{"compound": "F-decorated V_N near the interface of h-BN on 1L MoS2", "system": "1.8 Å into the h-BN from interface 1", "method": "r2SCAN+rVV10", "remark": "one site in one model; includes a wider rearrangement of the stack; not checked against measurements", "binding energy (positive if bound) relative to interstitial F 3.2 Å into the h-BN (Fermi level at the VBM of monolayer MoS2) [eV]": 4.59, "binding energy (positive if bound) relative to interstitial F 3.2 Å into the h-BN (Fermi level at mid-gap of monolayer MoS2) [eV]": 3.17}
{"compound": "the reaction SiH4* → SiH3* + H* on Si-terminated tetragonal WSi2(112) precovered with 14.5 O per nm²", "system": "1.24 nm² cell", "method": "rev-vdW-DF2", "remark": "the layer has a lower arrangement that the search missed; the barrier may be too high, as the path starts above the reactants' lowest state; the surface itself rearranges; the layer rearranges into a higher form than its reference, and a lower one may exist; may include a further rebuilding of the surface", "dTS(Si-H), breaking bond [Å]": 1.72, "modulus of the imaginary harmonic frequency of the transition structure on a rigid slab [cm⁻¹]": 159, "Bader charge on the adsorbate in the transition state (net) [e]": -0.17, "ZPE correction to Ea,fwd [eV]": -0.04}